First-principles data

Compound	Symmetry	Functional	Remark	ΔHf [eV atom⁻¹]
Ru5Si3	No. 193	DFT (PBEsol)	doubtful: it includes the strain energy of another functional's geometry	-0.43